Q: What does r2SCAN give for IrHf (space group Cmcm)?
A: The density of states at the Fermi level is 0.31 per eV per atom.

Q: What does r2SCAN give for In$_3$MgSc$_5$ (space group P6$_3$/mcm)?
A: The density of states at the Fermi level is 0.49 per eV per atom.

Task: estimate the r2SCAN result for Au$_2$YSr$_2$ (space group P4/mbm).
Answer: density of states at the Fermi level 0.65 per eV per atom

Q: What does r2SCAN give for InPt$_7$Si$_2$ (space group I4/mmm)?
A: The density of states at the Fermi level is 0.28 per eV per atom.

Task: estimate the r2SCAN result for Rh$_6$Ca$_3$Ge$_5$ (space group Pmmn).
Answer: density of states at the Fermi level 0.33 per eV per atom

Task: estimate the r2SCAN result for CaAu4Cd2 (space group I4/mmm).
Answer: density of states at the Fermi level 0.27 per eV per atom

Q: What does r2SCAN give for AgCu$_7$ (space group Cmmm)?
A: The density of states at the Fermi level is 0.27 per eV per atom.

Q: What does r²SCAN+U give for Ag3Mn4ZrO12 (space group Im-3)?
A: The density of states at the Fermi level is 0.18 per eV per atom.

Q: What does r2SCAN give for Ca$_6$SbO$_8$ (space group Fm$\bar{3}$m)?
A: The density of states at the Fermi level is 0.16 per eV per atom.

Task: estimate the r2SCAN result for InSr$_5$Si$_2$ (space group I4/mcm).
Answer: density of states at the Fermi level 0.37 per eV per atom

Q: What does r2SCAN give for Ni$_4$Eu$_2$GeSi$_3$ (space group P4mm)?
A: The density of states at the Fermi level is 0.89 per eV per atom.

Task: estimate the r2SCAN result for InAg$_2$La (space group P6$_3$/mmc).
Answer: density of states at the Fermi level 0.71 per eV per atom

Q: What does r2SCAN give for Ruddlesden–Popper bilayer strontium ruthenate (space group Ccce)?
A: The density of states at the Fermi level is 0.24 per eV per atom.

Task: estimate the r2SCAN result for HfNi4Al3 (space group P4/mmm).
Answer: density of states at the Fermi level 0.47 per eV per atom

Q: What does r2SCAN give for GaRuNiMg (space group Pmmm)?
A: The density of states at the Fermi level is 0.35 per eV per atom.

Q: What does r2SCAN give for Y5ZrN6 (space group C2/m)?
A: The density of states at the Fermi level is 0.13 per eV per atom.